First-principles data

aqueous [Ga(C2H5O7P2)(OH)(H2O)2]⁻, trigonal bipyramidal, singlet, ligand bound by 2 phosphoryl O, protonated at alcohol O and phosphoryl O; ligand, in any protonation state: 1-hydroxyethane-1,1-diphosphonate
functional: ωB97M-V/SMD//B3LYP-D4 with no outer waters
lowest Wiberg bond order from Ga to the ligand's phosphoryl O: 0.51
highest Wiberg bond order from Ga to the ligand's phosphoryl O: 0.55
WBI(Ga–OH): 0.75
WBI for the Ga–O_water bond: 0.33